Calculated properties

When TaN [P-6m2] (WC structure, under uniaxial tensile stress along [2-1-13]) is calculated with r2SCAN, the bond distance r_Ta–N (bond with the largest elongation, ε_tensile = 0%) is 2.226 Å, the bond distance r_Ta–N (bond with the largest elongation, ε_tensile = 1%) is 2.244 Å, the bond distance r_Ta–N (bond with the largest elongation, ε_tensile = 2.5%) is 2.272 Å, the bond distance r_Ta–N (bond with the largest elongation, ε_tensile = 5%) is 2.320 Å, the bond distance r_Ta–N (bond with the largest elongation, ε_tensile = 7.5%) is 2.370 Å and the bond distance r_Ta–N (bond with the largest elongation, ε_tensile = 10%) is 2.420 Å.